First-principles data

[r2SCAN] argutite (GeO2), cobalt substituting for germanium, in its lowest form at each charge (remark: one charge would lose its carrier to a band; not checked against measurements): (−/2−) defect level above the top of the valence band = 2.86 eV, pressure coefficient of ε(-1/-2) − EV = 44 meV/GPa, shift per unit pressure of the (-1/-2) trap depth measured from the conduction band edge, EC − ET = 8 meV/GPa
[HSE06] beta-Si3N4, niobium substituting for silicon, net spin 0 μB at charge +1 and 1 μB at charge 0: (+/0) defect level above the top of the valence band = 2.55 eV, (+/0) defect level below the bottom of the conduction band = 3.21 eV
[r2SCAN] baddeleyite (ZrO2), lithium substituting for zirconium, net spin 0 μB at charge -1 and 1 μB at charge -2 (remark: one charge is never the lowest (negative U); this method missed its lab check): (−/2−) defect level above the top of the valence band = 1.17 eV, (−/2−) defect level below the bottom of the conduction band = 2.98 eV
[r2SCAN] cubic diamond (C), boron–aluminum defect pair (B_C–Al_C), in its lowest form at each charge: (0/−) defect level above the top of the valence band = 1.70 eV, pressure coefficient of ε(0/-1) − EV = 4 meV/GPa, shift per unit pressure of the (0/-1) trap depth measured from the conduction band edge, EC − ET = 1 meV/GPa
[HSE06] antimonselite (Sb2Se3), sodium substituting for antimony, on the 4c site with 6 Se neighbours at a mean 2.95 Å: (0/2−) defect level above the top of the valence band = 0.45 eV, (0/2−) defect level below the bottom of the conduction band = 1.01 eV
[HSE06] α-SnO in P4/nmm, Ta on Sn's site (remark: an unsure finite-size correction; spin-orbit coupling matters here, and is left out; less sure for a partly filled d or f shell; a charge may not be stable; this method missed its lab check): (2+/+) defect level above the top of the valence band = 0.12 eV, (2+/+) defect level below the bottom of the conduction band = 0.22 eV
[dielectric-dependent range-separated hybrid r2SCAN] vacancy of N beside a vacancy of N in free-standing monolayer h-BN (remark: such values missed their lab check): (2+/+) defect level above the top of the valence band = -0.03 eV, position of the +2/+1 defect transition level relative to E_vac = -7.87 eV, (+/0) defect level above the top of the valence band = 2.00 eV, position of the +1/0 defect transition level relative to E_vac = -5.85 eV, (0/−) defect level above the top of the valence band = 5.66 eV, position of the 0/-1 defect transition level relative to E_vac = -2.19 eV
[HSE06] CuAu-ordered AlGaAs2 in P-4m2, carbon substituting for aluminum, an ordered alloy (remark: a charge may not be stable; this method missed its lab check): (+/0) defect level above the top of the valence band = 1.38 eV, (+/0) defect level below the bottom of the conduction band = 0.47 eV, (0/−) defect level above the top of the valence band = 1.49 eV, (0/−) defect level below the bottom of the conduction band = 0.35 eV
[DD-r2SCAN] HfO2 in Pca21, fluorine–carbon defect pair (F_O–C_O), in its lowest form at each charge (remark: not checked against measurements): (−/3−) defect level above the top of the valence band = 6.24 eV, pressure coefficient of ε(-1/-3) − EV = 17 meV/GPa, shift per unit pressure of the (-1/-3) trap depth measured from the conduction band edge, EC − ET = -6 meV/GPa
[r2SCAN+rVV10] C substituting for Se in free-standing monolayer 2H-WSe2 (remark: such values missed their lab check): (0/−) defect level above the top of the valence band = 1.10 eV, (0/−) defect level below the bottom of the conduction band = 0.60 eV, position of the 0/-1 defect transition level relative to E_vac = -4.25 eV, (−/2−) defect level above the top of the valence band = 2.18 eV, (−/2−) defect level below the bottom of the conduction band = -0.48 eV, position of the -1/-2 defect transition level relative to E_vac = -3.16 eV
[r2SCAN+rVV10 + SOC] 1T-HfS2 (monolayer, free-standing), defect: Pd adatom (remark: depends on the cell's size; such values missed their lab check): (2+/+) defect level above the top of the valence band = -0.46 eV, (2+/+) defect level below the bottom of the conduction band = 2.02 eV, position of the +2/+1 defect transition level relative to E_vac = -7.10 eV
[HSE06] bixbyite In2O3 in Ia-3, Li on In's site, in its lowest form at each charge (remark: not checked against measurements): (0/2−) defect level above the top of the valence band = 1.71 eV, pressure coefficient of ε(0/-2) − EV = 11 meV/GPa, shift per unit pressure of the (0/-2) trap depth measured from the conduction band edge, EC − ET = 26 meV/GPa